Compound	Space group	System	Theory	Remark	Result	experiment
Ti4NbIn3	I4/mmm	-	r2SCAN+rVV10	-	heat of formation -0.25 eV atom⁻¹	-
Mg2SnSiP4	I-4	temperature: 300, mass of: P, mass: 74.9	Boltzmann equation in r2SCAN, with P's mass set to 74.9	-	relative coherence contribution to the lattice thermal conductivity at 300 K (BTE, r2SCAN, one element's mass changed) 0.35 %; four-phonon contribution to the total scattering rate of heat-carrying phonons at 300 K with one element's mass modified (BTE, r2SCAN) 7.4 %; Λ50 at 300 K (phonon BTE, r2SCAN, mass of one element changed) 222.8 nm; κL along a at 300 K (BTE, r2SCAN, one element's mass modified) 17.33 W m⁻¹ K⁻¹; κL along b at 300 K (r2SCAN, phonon BTE, modified mass for one element) 17.33 W m⁻¹ K⁻¹; phonon thermal conductivity in the c direction at 300 K from the BTE with r2SCAN force constants and one element assigned a different mass 17.81 W m⁻¹ K⁻¹	-
Sc2Ti2O7	C2/m	-	r2SCAN with the gap of HSE06, with independent particles	-	optical constant k of the film at 365 nm 0.00; refractive index n of the film at 365 nm 2.13	-
CaAu2Al	Pnma	-	DFT-r2SCAN	-	rms Fermi velocity 6.32 10⁵ m/s; ωp (E ∥ a) 2.91 eV; plasma energy along the b direction 4.87 eV; unscreened plasma frequency along c 3.60 eV	-
melilite-type Sr2ZnGe2OS6	-	-	DD-r2SCANH with spin-orbit coupling	-	calculated band gap Eg 4.38 eV	band gap = 3.0 eV (tetragonal)
MnFeAl2	P4/mmm	-	time-dependent r2SCAN	-	main EELS peak energy (TDDFT) 18.2 eV	-
V4O5F7	P1	-	Boltzmann equation in r2SCAN+U	without scattering by spins	lattice thermal conductivity anisotropy κ_max/κ_min at 300 K (r2SCAN+U, BTE) 1.58; r2SCAN+U BTE phonon thermal conductivity κph in the direction of poorest heat conduction at 300 K 4.47 W m⁻¹ K⁻¹; isotropically averaged lattice contribution to the thermal conductivity at 300 K (DFT+U, r2SCAN functional) 5.63 W m⁻¹ K⁻¹	-
pyrite-type PdN2	Pa-3	-	DFT-r2SCAN	-	calculated density 7.02 g/cc; ΔE vs. competing phases 433 meV/atom; atomization energy per atom 4.14 eV atom⁻¹; N(EF) 0.04 per eV per atom	-
AgCdAlTe3	Cm	-	r2SCAN, of the electrons alone, at long wavelengths	-	birefringence 0.030; refractive index 2.776	-
Ce3SbAs2	Immm	-	r2SCAN+rVV10	the magnetic order is undecided	magnetic moment per atom 0.00 Bohr magnetons per atom	-
Tl2Se3	C2/c	-	DFT-HSE06	-	calculated direct band gap 1.36 eV	-
Dy2NiAs2	P6_3/mmc	-	DFT-r2SCAN	-	r2SCAN λ⟨ω²⟩ with spin-orbit correction where applied 56 meV²; α²F-weighted log-average phonon energy from r2SCAN, including any correction for SOC 11.7 meV; thermodynamic critical field Hc at 0 K 0 mT	-
MgZn3Se4	I-42m	-	phonons at Γ and the response to a field (r2SCAN+rVV10)	-	DC dielectric constant specified in the AMSET settings 8.6; effective phonon energy for polar optical scattering 33 meV	-
HfZr7	Immm	-	isotropic Eliashberg theory in r2SCAN	-	isotropic Migdal–Eliashberg critical temperature 8.9 K	-
cubic AlSb	-	-	HSEsol	-	calculated direct band gap 2.37 eV; calculated band gap with SOC 1.45 eV; calculated density 4.29 g/cc; ΔE vs. competing phases -262 meV/atom	smallest direct gap = 2.32 eV, band gap = 1.58 eV (indirect), density = 4.279 g/cm³ (zincblende)
MgCo2Mn2O8	Imm2	start: r²SCAN	G0W0 from r2SCAN	-	G0W0 quasiparticle band gap (r2SCAN starting point) 2.16 eV; minimum spin-conserving direct band gap (r2SCAN+G0W0) 2.27 eV; energy separation between spin-up and spin-down conduction band edges from one-shot GW on r2SCAN 0.00 eV; valence band edge spin splitting (G0W0 on r2SCAN) 0.00 eV	-
ScNbGe	I4/mmm	-	DFT-PBEsol	-	calculated density 6.36 g/cc; ΔE vs. competing phases 6 meV/atom; N(EF) 1.23 per eV per atom	-
Rb2Mn3O4	Ibam	-	DFT-r2SCAN	-	calculated density 4.60 g/cc; ΔE vs. competing phases 8 meV/atom; atomization energy per atom 4.25 eV atom⁻¹	-
ZrWTc2	Fm-3m	-	DFT-r2SCAN	-	magnetic moment per atom 0.00 Bohr magnetons per atom	-
Sc2N	R-3m	-	DFT-r2SCAN	-	shear modulus μ 55 GPa; elastic modulus (E) 142 GPa	-
LaTi4Se8	C2	-	DFT-r2SCAN	-	heat of formation -1.52 eV atom⁻¹	-
(010)-oriented Na2UO4 surface	Pbam	-	DFT-r2SCAN	-	ionization energy 5.27 eV	-
La2Cu2Sn	Cmmm	-	Meep, on r2SCAN	-	wire-grid extinction ratio (ER) at λ = 365 nm 24.0 dB; transmittance of the wire-grid polariser at a wavelength of 365 nm 65 %	-
LaYTe3	Cmcm	-	DFT-r2SCAN	-	bulk elastic modulus 50 GPa	-
Ti3SiC2	P6_3/mmc	-	r2SCAN, for the best-conducting or the mean polarisation	above a zero of ε1 at 0.80 eV that is too damped to count	first plasmon energy Ep (best-conducting or mean polarisation) 18.18 eV	-
rhombohedral Sb2Se3	R-3m	-	DFT-HSE06	-	calculated direct band gap 0.33 eV	Sb2Se3 (Pnma): smallest direct gap = 1.22 eV
CuNiSbS3	P2_12_12_1	-	r2SCAN+rVV10	-	shear modulus μ 28 GPa; elastic modulus (E) 72 GPa	-
Ti8Nb	P6/mmm	-	DFT-PBEsol	-	bulk elastic modulus 126 GPa	-
GdCuO2	R-3m	-	DFT-r2SCAN	-	magnetic moment per atom 0.00 Bohr magnetons per atom	-
GaAl4Sb5	Imm2	temperature: 300, mass of: Ga, mass: 27.0	Boltzmann equation in the hybrid HSE06, with Ga's mass set to 27	-	relative coherence contribution to the lattice thermal conductivity at 300 K (BTE, HSE06, mass of one element modified) 0.69 %; 4ph share of the total scattering rate of heat-carrying phonons at 300 K (HSE06 phonon BTE, mass substitution on one element) 21.6 %; phonon mean free path at 50% cumulative lattice thermal conductivity at 300 K (BTE, HSE06, one element's mass changed) 329.0 nm; lattice thermal conductivity along the a axis at 300 K from the Boltzmann transport equation using HSE06, with the mass of one element altered 54.07 W m⁻¹ K⁻¹; κL along b at 300 K (BTE, HSE06, one element's mass modified) 42.19 W m⁻¹ K⁻¹; lattice thermal conductivity along the c axis at 300 K (BTE, HSE06) with the atomic mass of one element altered 50.97 W m⁻¹ K⁻¹	-
(11-1)-oriented Na4SnO3 surface	Cc	-	DFT-r2SCAN	-	surface formation energy 0.49 J m⁻²	-
MgRuSn4	I4/mcm	gap: HSE06	Meep, on PBEsol	-	mask's best-focus shift between two pitches 16.0 nm; dense-line contrast of the mask 91.8 %	-